Computed values

crystal & space group & case & functional & remark & lattice thermal conductivity at 300 K for a defect concentration of 1 × 10²¹ cm⁻³ [W/(m·K)] \\
\hline
3C-carborundum & F4̄3m, cubic & Er atom occupying a Si lattice site (ErSi), neutral charge state with 1 unpaired electron & r²SCAN + T-matrix and Boltzmann transport & this method missed its lab check; leaves out scattering by the defect's spin or reorientation; may not be converged in the phonon mesh; rough, as it's largely extrapolated to long waves & 42.1 \\